When orthorhombic HfTiN (#65) (-1.5% biaxial strain in the (001) plane) is calculated with PBEsol, the lattice constant a is 6.847 Å, the lattice constant b is 7.376 Å, the lattice constant c is 3.146 Å, the density is 10.05 g/cm³, the mean distance to the nearest neighbour is 2.093 Å and the shortest distance from Hf to its first shell of neighbours is 2.150 Å.